Calculated properties

crystal	space group	theory	remark	result
Ba₃Sn₅	Cmcm, orthorhombic	DFT (PBEsol)	-	G 20 GPa; elastic modulus 50 GPa
NaHoHf₂O₆	Imm2, orthorhombic	HSE06 hybrid DFT	4f levels left out	computed energy gap 6.07 eV